formula	case	theory	remark	mean energy of the Os d level in the conduction band (above the valence band edge) [eV]	bottom of the Os d level in the conduction band (above the valence band edge) [eV]	top of the Os d level in the conduction band (above the valence band edge) [eV]	filling of the Os d level in the conduction band [%]	share on Os of the Os d level in the conduction band [%]
2H-WSe2 (space group P63/mmc) with Os replacing 4.17% of the W atoms (6.7×10²⁰ cm⁻³)	bulk layered crystal, periodic array of neutral dopants, at the undoped r2SCAN+rVV10 lattice, site symmetry mm2, no spin-orbit coupling	r2SCAN on r2SCAN+rVV10 geometries	not checked against measurements	1.58	1.25	2.21	0.0	31